Simulation summary

crystal & symmetry & system & method & remark & result & expt. \\
\hline
TiF & - & Br$_{\mathrm{F}}$ center in a sheet, 1-in-18 replacement & r2SCAN meta-GGA & - & unit cell dimension a 2.964 angstrom; thickness excluding van der Waals radii 5.397 angstrom; average nearest-neighbor distance at the 3-coordinate dopant site 2.649 angstrom; change in the in-plane area per atom 0.841 % & - \\
SnGe$_3$Se$_3$Te & Amm2 & - & HSE06 hybrid DFT & - & unit cell dimension a 4.108 angstrom; unit-cell parameter b 8.221 angstrom; length of lattice vector c 11.87 angstrom; crystal density 5.810 g/cm3; average nearest-neighbour interatomic distance 2.681 angstrom; average nearest-neighbor distance around Te (CN = 6) 3.008 angstrom & - \\
HfSn4SSe9 & - & sheet & r2SCAN meta-GGA & - & unit cell dimension a 3.805 angstrom; unit-cell parameter b 16.66 angstrom; thickness excluding van der Waals radii 3.338 angstrom & - \\
ZrW$_2$MoS$_8$ & Pmm2 & - & r2SCAN+D3(BJ) & - & unit cell dimension a 3.246 angstrom; unit-cell parameter b 12.26 angstrom; length of lattice vector c 5.687 angstrom; crystal density 5.953 g/cm3; average nearest-neighbour interatomic distance 2.425 angstrom; average nearest-neighbor distance around S (CN = 3) 2.446 angstrom & - \\
Sr$_2$MgAu$_4$Ge$_3$ & C222 & Sn$_{\mathrm{Ge}}$ center (4-fold site), 1-in-9 replacement & r2SCAN meta-GGA & - & unit cell dimension a 6.333 angstrom; unit-cell parameter b 6.337 angstrom; length of lattice vector c 10.98 angstrom; average nearest-neighbor distance at the 4-coordinate dopant site 2.796 angstrom; change in average atomic volume 1.335 % & - \\
ScGaAlN$_3$ & P6$_3$mc & O$_{\mathrm{N}}$ center (next to 3 Al and 1 Sc), 1-in-18 replacement & r2SCAN meta-GGA & - & unit cell dimension a 3.247 angstrom; length of lattice vector c 15.89 angstrom; average nearest-neighbor distance at the 4-coordinate dopant site 2.075 angstrom; change in average atomic volume 0.427 % & - \\
BaInSb & Pnma & Bi$_{\mathrm{Sb}}$ center, 1-in-8 replacement & r2SCAN meta-GGA & - & unit cell dimension a 8.465 angstrom; unit-cell parameter b 5.241 angstrom; length of lattice vector c 10.09 angstrom; average nearest-neighbor distance at the 2-coordinate dopant site 3.031 angstrom; change in average atomic volume 0.535 % & - \\
Y$_5$ScSb$_6$ & C2/m & Te$_{\mathrm{Sb}}$ center (site 2 of 2), 1-in-18 replacement & r2SCAN meta-GGA & - & unit cell dimension a 7.538 angstrom; unit-cell parameter b 13.07 angstrom; length of lattice vector c 7.542 angstrom; average nearest-neighbor distance at the 6-coordinate dopant site 3.133 angstrom; change in average atomic volume 0.000 % & - \\
Gd6FeBi2 & P-62m & Sn substituting for Bi, 1 in 6 & DFT (PBEsol) & doubtful & unit cell dimension a 8.280 angstrom; length of lattice vector c 4.137 angstrom; average nearest-neighbor distance at the 9-coordinate dopant site 3.230 angstrom; change in average atomic volume -0.283 % & - \\
GaAlAs$_2$ & P1 & Te$_{\mathrm{As}}$ center (site 1 of 6), 1-in-12 replacement & DFT (PBEsol) & - & unit cell dimension a 4.065 angstrom; unit-cell parameter b 7.011 angstrom; length of lattice vector c 10.70 angstrom; average nearest-neighbor distance at the 4-coordinate dopant site 2.697 angstrom; change in average atomic volume 3.043 % & - \\
Mg$_3$Nb$_6$O$_{11}$ & P$\bar{3}$m1 & P$_{\mathrm{O}}$ center (next to 1 Mg and 3 Nb), 1-in-22 replacement & r2SCAN meta-GGA & - & unit cell dimension a 6.088 angstrom; length of lattice vector c 7.590 angstrom; average nearest-neighbor distance at the 4-coordinate dopant site 2.422 angstrom; change in average atomic volume 2.983 % & - \\
Ta$_4$GaAlC$_2$ & Amm2 & - & r2SCAN meta-GGA & - & unit cell dimension a 13.77 angstrom; unit-cell parameter b 3.091 angstrom; length of lattice vector c 5.359 angstrom; crystal density 12.30 g/cm3; average nearest-neighbour interatomic distance 2.340 angstrom; average nearest-neighbor distance around Al (CN = 12) 2.972 angstrom & - \\
Ta$_3$Cr$_8$Ga & P3m1 & Fe$_{\mathrm{Cr}}$ center (site 2 of 4), 1-in-24 replacement & r2SCAN meta-GGA & - & unit cell dimension a 4.818 angstrom; length of lattice vector c 7.948 angstrom; average nearest-neighbor distance at the 6-coordinate dopant site 2.423 angstrom; change in average atomic volume -0.413 % & - \\
TaNbO$_5$ & Pmc2$_1$ & - & DFT (PBEsol) & - & unit cell dimension a 3.558 angstrom; unit-cell parameter b 5.683 angstrom; length of lattice vector c 11.97 angstrom; crystal density 4.854 g/cm3; average nearest-neighbour interatomic distance 1.855 angstrom; average nearest-neighbor distance around Nb (CN = 5) 1.921 angstrom & - \\
Mg$_7$Au & Fm$\bar{3}$m & Mn$_{\mathrm{Mg}}$ center (next to 12 Mg), 1-in-56 replacement & r2SCAN meta-GGA & - & unit cell dimension a 8.698 angstrom; average nearest-neighbor distance at the 12-coordinate dopant site 3.009 angstrom; change in average atomic volume -0.623 % & - \\
Cd$_6$STe$_5$ & P3m1 & P$_{\mathrm{Te}}$ center (site 1 of 5), 1-in-15 replacement & r2SCAN meta-GGA & - & unit cell dimension a 4.511 angstrom; length of lattice vector c 22.39 angstrom; average nearest-neighbor distance at the 4-coordinate dopant site 2.501 angstrom; change in average atomic volume -1.941 % & - \\
Cd$_7$SSe$_2$Te$_4$ & Cm & - & r2SCAN meta-GGA & - & unit cell dimension a 32.09 angstrom; unit-cell parameter b 4.485 angstrom; length of lattice vector c 6.305 angstrom & - \\
V$_6$RhSi & Pm$\bar{3}$ & Sn$_{\mathrm{Si}}$ center, 1-in-4 replacement & r2SCAN meta-GGA & - & unit cell dimension a 4.745 angstrom; average nearest-neighbor distance at the 12-coordinate dopant site 2.749 angstrom; change in average atomic volume 2.049 % & - \\
CsCaHF$_2$ & P4/mmm & - & HSE06 hybrid DFT & - & unit cell dimension a 4.540 angstrom; length of lattice vector c 4.612 angstrom; crystal density 3.703 g/cm3; average nearest-neighbour interatomic distance 2.465 angstrom; average nearest-neighbor distance around F (CN = 2) 2.270 angstrom & - \\
NbRh & P4/mmm & Cr$_{\mathrm{Nb}}$ center, 1-in-16 replacement & r2SCAN meta-GGA & - & unit cell dimension a 2.843 angstrom; length of lattice vector c 3.830 angstrom; average nearest-neighbor distance at the 12-coordinate dopant site 2.708 angstrom; change in average atomic volume -0.971 % & - \\
LiF & - & - & r2SCAN meta-GGA & - & unit cell dimension a 3.976 angstrom; crystal density 2.741 g/cm3; average nearest-neighbour interatomic distance 1.988 angstrom; average nearest-neighbor distance around Li (CN = 6) 1.988 angstrom & a = 4.02 Å (sodium chloride structure, 298 K), density 2.63 g/cm³ (theoretical density) \\
C14 TiZn2 & P63/mmc & Ga substituting for Zn (12-fold site), 1 in 24 & r2SCAN meta-GGA & - & unit cell dimension a 5.024 angstrom; length of lattice vector c 8.102 angstrom; average nearest-neighbor distance at the 12-coordinate dopant site 2.728 angstrom; change in average atomic volume 0.117 % & - \\
In$_8$PAs$_7$ & Cm & Pb$_{\mathrm{In}}$ center (site 5 of 8), 1-in-16 replacement & r2SCAN meta-GGA & - & unit cell dimension a 29.27 angstrom; unit-cell parameter b 4.318 angstrom; length of lattice vector c 7.458 angstrom; average nearest-neighbor distance at the 4-coordinate dopant site 2.782 angstrom; change in average atomic volume 1.342 % & - \\
Bi$_4$Sb$_2$Se$_3$Te$_6$ & P3m1 & Cl$_{\mathrm{Se}}$ center (site 3 of 3), 1-in-9 replacement & r2SCAN+D3(BJ) & - & unit cell dimension a 4.291 angstrom; length of lattice vector c 30.47 angstrom; average nearest-neighbor distance at the 6-coordinate dopant site 3.166 angstrom; change in average atomic volume 0.459 % & - \\